Simulation summary

crystal  symmetry  theory  result
Sn₅Se₄  P2₁/c, monoclinic  r2SCAN+rVV10 shifted to the HSE06 gap  theoretical energy difference ΔE (absorption onset minus band gap) 0.45 eV; direct absorption onset at α = 10 μm⁻¹ 0.97 eV; α at 589 nm (direct transitions only) 38 per μm; ideal solar cell efficiency for a 0.5 μm thick absorber with direct absorption only 5.7 %
SrOsTeO6  P312  DFT-r2SCAN  theoretical min. direct gap 0.56 eV; theoretical E_g (with SOC) 0.34 eV
Tl₂VBr₄  Pbam, orthorhombic  r2SCAN+U+rVV10  average volume per atom 30.2 Å^3/atom
Cs₂NaCoO₄  P2₁/m, monoclinic  r2SCAN+U  E_hull 45 meV per atom; volumetric mass density 4.54 g/cm3